First-principles data

Task: estimate the PBEsol result for BeZnTe2 (space group Pm) (ordering with Pm symmetry, 58% of pairs unlike).
Answer: enthalpy of formation -0.36 eV atom⁻¹

Task: estimate the RPA@r2SCAN result for MgHf2N (space group C2/m).
Answer: enthalpy of formation -0.83 eV atom⁻¹